Computed values

| formula | functional | remark | W_sep (work of separation) [J/m^2] |
|---|---|---|---|
| (10-16)/(10-16) symmetric tilt interface with common [1-210] axis between two grains of hcp Ti | r2SCAN | not checked against measurements; r2SCAN puts another bulk phase lower | 3.41 |